Formula, System, Method, Remark, Co-adsorption energy of both molecules before reaction (negative if bound) [eV], Reaction energy (from the separated reactants to the separated products) [eV], "Reaction energy (from the separated reactants to the separated products, at the best site found) [eV]", "Reaction energy (from the separated reactants to the adsorbed products, before desorption) [eV]"
α-cristobalite SiO2(101) with a single-silanol density of 4.9 × 10^14 cm⁻², "etch step (*NH)(*O)2SiF + HF(g) + HF(g) → (*O)2SiF2···*NH2 + HF(g) (HF adding across the Si-N back bond, with a second HF as the proton's relay; NH in place of one of the site's O neighbours), 1.63 nm² surface cell", rev-vdW-DF2//r²SCAN+rVV10, not checked against measurements, -0.99, -0.19, -0.45, -0.76